DFT results

According to LAK on r2SCAN geometries, an O atom (bonded to 3 Ga; 3.46 Å from the defect) at an O vacancy holding two H (charge +2; as one H on metal and a hydroxyl; the missing O was bonded to 2 Ga and 1 Zn; nearest metals Ga at 1.8 Å, Ga at 1.9 Å, Zn at 2.6 Å, Ga at 2.9 Å and Ga at 3.7 Å) in In-Ga-Zn oxide (amorphous, 1:4:1 metal atomic ratio) (remark: such values missed their lab check; a learned potential made the glass) has a quadrupole coupling C_Q of ¹⁷O of 5.61 MHz.